Simulation summary

* Rb2Na2HfS4 [C222]: HLE17 direction-averaged hole mass mh (harmonic mean) 2.447 m0
* magnesium cadmium zinc selenide MgCdZn5Se7 [No. 160]: SCAN+rVV10 direction-averaged hole mass mh (harmonic mean) 0.427 m0
* Y2Ag2Se3S [Cm]: PBEsol direction-averaged hole mass mh (harmonic mean) 0.387 m0, modulus of rigidity (Hill average) 21.16 GPa, Young's modulus (Voigt–Reuss–Hill average) 55.63 GPa, highest zone-center phonon frequency of the computed cell 272.0 cm-1, energy of mixing ΔE_mix (reference states: YAgS2 and YAgSe2, both in space group C2/m) 4.160 meV per atom, Poisson's ratio from the Hill-averaged bulk and shear moduli 0.315
* scandium zinc oxide Sc2ZnO4 [No. 160]: PBEsol direction-averaged hole mass mh (harmonic mean) 1.032 m0, modulus of rigidity (Hill average) 57.53 GPa, Young's modulus (Voigt–Reuss–Hill average) 154.4 GPa, stiffness matrix element C11 265.9 GPa, stiffness matrix element C12 162.4 GPa
* barium lead hafnium oxide BaPbHf2O6 [No. 44]: PBEsol direction-averaged hole mass mh (harmonic mean) 1.159 m0
* K2SrMgBi2 intermetallic [No. 115]: LDA (remark: doubtful) direction-averaged hole mass mh (harmonic mean) 1.613 m0
* potassium actinium lanthanum telluride K2AcLaTe4 [No. 10]: r²SCAN direction-averaged hole mass mh (harmonic mean) 0.519 m0
* Hf2TiSeS5 [No. 1]: optB88-vdW direction-averaged hole mass mh (harmonic mean) 0.634 m0
* cadmium zinc oxide Cd2ZnO3 [No. 9]: r2SCAN+D4 (remark: doubtful: the gap is so narrow that the bands may be inverted) direction-averaged hole mass mh (harmonic mean) 0.170 m0
* Na4Zr2Se3S3 [No. 8]: PBEsol direction-averaged hole mass mh (harmonic mean) 0.657 m0, modulus of rigidity (Hill average) 15.27 GPa, Young's modulus (Voigt–Reuss–Hill average) 40.32 GPa, Poisson's ratio from the Hill-averaged bulk and shear moduli 0.320, longitudinal acoustic velocity (polycrystalline average) 3.982 km s⁻¹
* Cs4TeSeS4 [No. 8]: HSE06 direction-averaged hole mass mh (harmonic mean) 4.498 m0, energy of mixing ΔE_mix (reference states: Cs2SeS2 and Cs2TeS2, both in space group Cmc21) 0.296 meV per atom
* ordered PbS0.4Se0.6 [No. 160]: LDA direction-averaged hole mass mh (harmonic mean) 0.542 m0
* Zr2TiSiO8 [Imm2]: r²SCAN direction-averaged hole mass mh (harmonic mean) 1.761 m0
* CrGaNbVO8 [No. 8]: PBEsol+U (remark: doubtful) direction-averaged hole mass mh (harmonic mean) 3.479 m0
* ordered InP0.75Sb0.25 [No. 25]: r²SCAN (remark: doubtful: the gap is so narrow that the bands may be inverted) direction-averaged hole mass mh (harmonic mean) 0.091 m0
* cesium calcium cadmium sulfide Cs2CaCd2S4 [No. 12]: BEEF-vdW direction-averaged hole mass mh (harmonic mean) 0.998 m0
* Fe3Ti2Si [P-3m1]: PBEsol direction-averaged hole mass mh (harmonic mean) 0.394 m0, modulus of rigidity (Hill average) 141.1 GPa, Young's modulus (Voigt–Reuss–Hill average) 353.0 GPa, highest zone-center phonon frequency of the computed cell 341.7 cm-1, energy of mixing ΔE_mix (reference states: FeSi and FeTi, both in space group Pm-3m) -151.1 meV per atom, Poisson's ratio from the Hill-averaged bulk and shear moduli 0.251
* GaB2NP2 [No. 156]: MS2 direction-averaged hole mass mh (harmonic mean) 0.401 m0
* scandium tantalum oxide ScTaO4 [No. 119]: SCAN direction-averaged hole mass mh (harmonic mean) 1.861 m0
* BaSrTaNbO7 [No. 1]: SG4 direction-averaged hole mass mh (harmonic mean) 2.923 m0
* KIBr [No. 12]: mBEEF (remark: doubtful) direction-averaged hole mass mh (harmonic mean) 2.550 m0
* beryllium lead sulfide BePb3S4 [No. 12]: r²SCAN direction-averaged hole mass mh (harmonic mean) 0.416 m0, modulus of rigidity (Hill average) 16.67 GPa, Young's modulus (Voigt–Reuss–Hill average) 42.06 GPa, Poisson's ratio from the Hill-averaged bulk and shear moduli 0.262, longitudinal acoustic velocity (polycrystalline average) 2.934 km s⁻¹
* Cu4Si2S4TeSe [No. 8]: r²SCAN (remark: doubtful) direction-averaged hole mass mh (harmonic mean) 0.416 m0
* cadmium mercury zinc sulfide Cd2Hg2ZnS5 [No. 8]: LDA direction-averaged hole mass mh (harmonic mean) 0.190 m0
* yttrium scandium gallium nitride YScGaN3 [No. 156]: r²SCAN direction-averaged hole mass mh (harmonic mean) 0.681 m0
* Mg4SSe2Te [R3m]: TASK direction-averaged hole mass mh (harmonic mean) 0.564 m0
* Lu3InC2F4 [No. 8]: r²SCAN (remark: doubtful) direction-averaged hole mass mh (harmonic mean) 0.710 m0
* Mg3Cd3S4Se2 [No. 99]: r²SCAN direction-averaged hole mass mh (harmonic mean) 0.605 m0
* ordered Ba0.8Ca0.2O [No. 87]: r²SCAN direction-averaged hole mass mh (harmonic mean) 0.974 m0, highest zone-center phonon frequency of the computed cell 333.1 cm-1
* barium nitride BaN6 [No. 70]: PBEsol (remark: doubtful) direction-averaged hole mass mh (harmonic mean) 4.045 m0
* AgAlSTe [No. 24]: r²SCAN direction-averaged hole mass mh (harmonic mean) 0.538 m0
* Ga3AlP3Sb [No. 38]: r²SCAN direction-averaged hole mass mh (harmonic mean) 0.186 m0